Computed values

According to DFT (PBE), CuAu-type GaInP2 has a lowest zone-center optical phonon frequency (negative if imaginary) of 79.94 cm^-1.